First-principles data

r2SCAN meta-GGA run on PtSn2Y6 [P-62m, hexagonal] finished: mean Bader basin volume (Y) = 20.0 Å³, mean Bader basin volume (Pt) = 42.4 Å³, mean Bader basin volume (Sn) = 44.5 Å³